Simulation summary

HSE06 + spin-orbit coupling run on InxGa1−xSb (x = 0.3125)–In0.25Al0.375Ga0.375As0.1875Sb0.8125 heterointerface, pseudomorphic on In0.125Al0.875Sb(001) finished: barrier height for electrons going from the first layer to the second layer = 0.194 eV, barrier height for holes going from the first layer to the second layer = 0.243 eV, calculated Eg(first layer) = 0.299 eV, calculated Eg(second layer) = 0.736 eV
r2SCAN+rVV10 run on orthorhombic CoGe2(111)/cubic Na2Se(111) interface (remark: this method failed a lab check: work of separation) finished: W_sep = 0.545 J m-2